{"compound": "monoclinic K2SmP2S7", "space_group": "C2, #5", "method": "the study of doping limits (r²SCAN+rVV10, against HSE06's band edges)", "n-type doping limit below the conduction-band bottom [eV]": 1.20, "p-type doping limit above the valence-band top [eV]": 0.66}
{"compound": "cubic ordered Ge0.125Si0.875", "space_group": "P-43m, #215", "method": "the study of doping limits (r²SCAN, against HSE06's band edges)", "n-type doping limit below the conduction-band bottom [eV]": -1.38, "p-type doping limit above the valence-band top [eV]": -1.45, "lower doping limit [eV]": -1.45}
{"compound": "orthorhombic NaCdInI2Br2", "space_group": "Pnma, #62", "method": "the study of doping limits (r²SCAN, against HSE06's band edges)", "n-type doping limit below the conduction-band bottom [eV]": 1.10}
{"compound": "orthorhombic NaLiAl3SbTe4", "space_group": "Imm2, #44", "method": "the study of doping limits (r²SCAN+rVV10, against HSE06's band edges)", "n-type doping limit below the conduction-band bottom [eV]": 0.38, "p-type doping limit above the valence-band top [eV]": 0.37, "lower doping limit [eV]": 0.37}
{"compound": "rhombohedral PbIn2Te4", "space_group": "R-3m, #166", "method": "the study of doping limits (r²SCAN+rVV10, against HSE06's band edges)", "n-type doping limit below the conduction-band bottom [eV]": -0.16}
{"compound": "24R-SiC", "method": "the study of doping limits (r²SCAN, against HSE06's band edges)", "n-type doping limit below the conduction-band bottom [eV]": -1.88, "p-type doping limit above the valence-band top [eV]": -0.63}
{"compound": "orthorhombic Cs2SnO3", "space_group": "Cmcm, #63", "method": "the study of doping limits (r²SCAN, against HSE06's band edges)", "n-type doping limit below the conduction-band bottom [eV]": 0.19}
{"compound": "tetragonal ordered Mg0.5Zn0.5SnAs2", "space_group": "I-4, #82", "method": "the study of doping limits (r²SCAN+rVV10, against HSE06's band edges)", "n-type doping limit below the conduction-band bottom [eV]": -0.30, "p-type doping limit above the valence-band top [eV]": 0.27}
{"compound": "monoclinic AgAu2Al3O6", "space_group": "C2/m, #12", "method": "the study of doping limits (r²SCAN, against HSE06's band edges)", "n-type doping limit below the conduction-band bottom [eV]": 1.14, "p-type doping limit above the valence-band top [eV]": -1.99}
{"compound": "tetragonal Ba3TiO5", "space_group": "P4/ncc, #130", "method": "the study of doping limits (r²SCAN, against HSE06's band edges)", "n-type doping limit below the conduction-band bottom [eV]": -0.01}